First-principles data

AlBNP (P-6m2), on the lattice of GaBNP by r2SCAN+D3(BJ) => hole eff. mass (directional harmonic avg.) 0.253 mₑ